At the HSE06 on r²SCAN geometries level, the nearest metal to an H on metal at an O vacancy holding one H (charge +1) in non-crystalline In–Ga–Zn oxide with [In]:[Ga]:[Zn] = 2:1:1 (remark: such values missed their lab check; a learned potential made the glass; some sites include a lasting rearrangement of the glass) shows a site-averaged magnitude of the ⁶⁷Zn NMR quadrupolar coupling C_Q (7 such Zn sites) of 21.8 MHz, a smallest magnitude of C_Q = e²qQ/h for ⁶⁷Zn among 7 sites where the species is Zn of 16.3 MHz, a highest absolute value of C_Q(⁶⁷Zn) across 7 Zn-occupied sites of 33.2 MHz, a variability (1 SD) in the magnitude of the ⁶⁷Zn QCC (C_Q) across 7 Zn-occupied sites of 5.5 MHz, a mean ⁶⁷Zn abs(C_Q), 4 sites bonded to 3 O and 1 H of 18.6 MHz and a mean ⁶⁷Zn abs(C_Q), 3 sites bonded to 4 O and 1 H of 26.1 MHz.